DFT results

Formula, Case, Method, Remark, Result
amorphous Ga-Zn oxide (Ga:Zn = 5:1), "O atom (bonded to 3 Ga at 1.85 to 1.95 Å) (the higher in coupling of 2 such), defect-free, quenched sample 8", r2SCAN with semicore states, such values missed their lab check; a learned potential made the glass, quadrupole coupling C_Q of ¹⁷O 5.44 MHz
amorphous InGaZnO4 cooled from the melt at 3 K/ps, "O atom (bonded to 2 In and 1 Zn; 3.51 Å from the defect) at an O vacancy (charge +2; the missing O was bonded to 2 Ga and 2 Zn; nearest metals Ga at 2.1 Å, Zn at 2.2 Å, Zn at 2.3 Å, Ga at 2.4 Å and In at 3.4 Å)", LAK on r2SCAN geometries, such values missed their lab check; a learned potential made the glass, quadrupole coupling C_Q of ¹⁷O 4.97 MHz
amorphous In-Ga-Zn oxide (In:Ga:Zn = 2:1:3), "O atom (bonded to 1 In and 3 Ga; to 1 In and 2 Ga without the defect; 3.89 Å from the defect) at an O vacancy (charge 0; the missing O was bonded to 2 In and 1 Zn; nearest metals Zn at 1.3 Å, In at 2.1 Å, In at 2.2 Å, Ga at 2.9 Å and Ga at 3.0 Å)", r2SCAN, such values missed their lab check; a learned potential made the glass, quadrupole coupling C_Q of ¹⁷O 2.79 MHz; field-gradient asymmetry η 0.42
amorphous In-Ga-Zn oxide (In:Ga:Zn = 1:3:6), "O atom (bonded to 1 Ga and 2 Zn; 3.59 Å from the defect) at an O vacancy holding one H (charge -1; as H on metal; the missing O was bonded to 1 Ga and 3 Zn; nearest metals Ga at 1.8 Å, Zn at 2.0 Å, Zn at 2.0 Å, Zn at 2.6 Å and In at 3.3 Å)", r2SCAN, "such values missed their lab check; a learned potential made the glass; it may ionize in a larger cell; metals trap two of the electrons, and in HSE06 such forms are almost never as stable as charge +1", quadrupole coupling C_Q of ¹⁷O 5.45 MHz; field-gradient asymmetry η 0.27